Calculated properties

[r2SCAN+SOC] TiW2Si2C5 [P3m1], Ga at the Si position (site 2 of 2), substituted fraction x = 1/8: density of states within about 0.4 eV of the Fermi energy = 0.352 states/eV per atom
[r2SCAN+rVV10] vanadium molybdenum tantalum sulfide (VMo2TaS8) [Pmm2], W at the Mo position (site 2 of 2), substituted fraction x = 1/4: density of states within about 0.4 eV of the Fermi energy = 0.461 states/eV per atom
[DFT (PBEsol)] Ti4CrCN4 [C2/m] (remark: not the ground state): density of states within about 0.4 eV of the Fermi energy = 0.452 states/eV per atom, spin polarization around the Fermi energy = 5.53 %, largest local spin magnetic moment μ_spin = 1.732 μB
[DFT (r2SCAN)] V-Ru compound V2Ru [P-3m1], neutral vanadium vacancy (next to 5 Ru and 9 V), 36-atom supercell (remark: doubtful: the average over energy may be far from the value at the Fermi level itself, and can even change the other way): density of states within about 0.4 eV of the Fermi energy = 0.692 states/eV per atom
[DFT (PBEsol)] La9ScSn2 [P4/mmm], Ga substituting for Sn, 1 in 4: density of states within about 0.4 eV of the Fermi energy = 1.272 states/eV per atom
[DFT (PBEsol)] NiSi2 [Fm-3m], Ta substituting for Ni, 1 in 8: density of states within about 0.4 eV of the Fermi energy = 0.378 states/eV per atom
[v2-sregTM] Y6GaAs2Se3 [C2/m], neutral C interstitial, 36-atom cell: density of states within about 0.4 eV of the Fermi energy = 0.282 states/eV per atom
[HSE06+D3(BJ)] Ta3MoS7Se [R3m], neutral Se-on-Ta antisite (site 3 of 3), 36-atom cell: density of states within about 0.4 eV of the Fermi energy = 0.291 states/eV per atom